1. 3R-MoSe2 (space group R3m), +1.5% biaxial strain in the (0001) plane: r2SCAN+rVV10 mean electron effective mass 0.70 m_e; vs observed: MoSe2 (P63/mmc): electron mass = 0.8 m_e (monolayer)
2. Al$_{4}$PAs$_{3}$ (space group Pmm2, orthorhombic): PBEsol+D3(BJ) mean electron effective mass 0.29 m_e
3. RbO$_{4}$Cl (space group F$\bar{4}$3m, cubic), -1.2% isotropic strain within the (001) plane: GGA-PBE mean electron effective mass 0.59 m_e
4. Hf$_{2}$PbBaO$_{6}$ (space group Amm2, orthorhombic): GGA-PBE mean electron effective mass 0.90 m_e